With HSE06+D3(BJ)//r2SCAN+rVV10, we obtain for a 2-atom Ir cluster on hydroxylated monoclinic HfO2(-111), with 2.3 terminal OH and 2.3 bridging OH per nm² (lowest form found, including any reaction with the surface) (remark: the same calculation in r2SCAN+rVV10 missed its lab check; it reacts with the surface, and a lower structure may well be missing) a binding energy per atom against isolated adatoms (positive if bound) of 0.47 eV and a binding energy per atom against free atoms (positive if bound) of 3.78 eV.
With rev-vdW-DF2, we obtain for 6-atom Sn cluster on the clean buckled-dimer Si(100)-p(2×2) surface (most stable structure located, not reacted with the substrate) (remark: the same calculation in r2SCAN+rVV10 missed its lab check; may include a change of the surface itself; a larger cell may hold a lower, longer shape; the flat form isn't level) a binding energy per atom against isolated adatoms (positive if bound) of 0.46 eV and an energy to detach one atom as an isolated adatom of 0.07 eV.
Calculations on Mo_6 adsorbed on TMS-functionalized α-cristobalite SiO2(101) (2.4 O-TMS and 2.4 OH groups per nm²) (most stable structure located, not reacted with the substrate) with rev-vdW-DF2 (remark: the same calculation in r2SCAN+rVV10 missed its lab check; an atom lies within the surface; may include a change of the surface itself; includes the cost of raising sunken adatoms to the surface; rests on an intact structure that is metastable against reacting with the surface) yield a binding energy per atom against isolated adatoms (positive if bound) of 3.44 eV and an energy to detach one atom as an isolated adatom of 4.68 eV.
Calculations on Au_3 on Ru(0001)-(2×2)-O (0.25 ML, hcp sites) (most stable structure located, not reacted with the substrate) with PBEsol (remark: the same calculation in r2SCAN+rVV10 missed its lab check) yield a binding energy per atom against isolated adatoms (positive if bound) of 0.15 eV, an energy to detach one atom as an isolated adatom of 0.27 eV, an energy per atom relative to the bulk metal of 0.45 eV and a binding energy per atom against free atoms (positive if bound) of 3.28 eV.
With RPBE, we obtain for Pd6/Mo(110) (most stable structure located, not reacted with the substrate) (remark: the same calculation in r2SCAN+rVV10 missed its lab check) a binding energy per atom against isolated adatoms (positive if bound) of 0.07 eV, an energy to detach one atom as an isolated adatom of 0.10 eV, a binding energy per atom against free atoms (positive if bound) of 3.83 eV, an energy to split into adsorbed clusters of 4 and 2 atoms of 0.18 eV and an energy to split into adsorbed clusters of 3 and 3 atoms of 0.19 eV.
Calculations on Sb_3 adsorbed on NH-for-N substituted TiN(111) (the next N layer fully replaced by NH) (most stable structure located, not reacted with the substrate) with r2SCAN+rVV10 (remark: this method missed its lab check; an idealized termination) yield a binding energy per atom against isolated adatoms (positive if bound) of 1.72 eV, an energy to detach one atom as an isolated adatom of 2.45 eV and a binding energy per atom against free atoms (positive if bound) of 2.09 eV.
Calculations on a 2-atom Co cluster on Ti(0001) (lowest form found, unreacted with the surface) with RPBE (remark: the same calculation in r2SCAN+rVV10 missed its lab check; the slab's magnetism may be an artefact; its magnetic state differs between methods) yield a binding energy per atom against isolated adatoms (positive if bound) of 0.01 eV, an energy to detach one atom as an isolated adatom of 0.02 eV, an energy per atom relative to the bulk metal of 0.02 eV and a binding energy per atom against free atoms (positive if bound) of 4.34 eV.
With PBEsol, we obtain for a 2-atom Al cluster on bare θ-TaN(0001), ending in Ta (lowest form found, unreacted with the surface) (remark: the same calculation in r2SCAN+rVV10 missed its lab check) a binding energy per atom against isolated adatoms (positive if bound) of 0.16 eV, an energy to detach one atom as an isolated adatom of 0.33 eV, an energy per atom relative to the bulk metal of -0.43 eV and a binding energy per atom against free atoms (positive if bound) of 4.24 eV.